DFT results

| Formula | Case | Functional | Remark | ¹⁷O C_Q [MHz] | η_Q |
|---|---|---|---|---|---|
| InGaZnO₄ in a low-density amorphous state at 4.75 g/cm³ | O atom (bonded to 1 In and 2 Zn; 3.29 Å from the defect) at interstitial H (charge -1; as a hydroxyl; nearest metals Zn at 2.6 Å, Zn at 2.6 Å, In at 2.7 Å, Ga at 2.8 Å and Ga at 3.1 Å) | r²SCAN | such values missed their lab check; a learned potential made the glass; metals trap two of the electrons, and in HSE06 such forms are almost never as stable as charge +1 | 5.29 | 0.59 |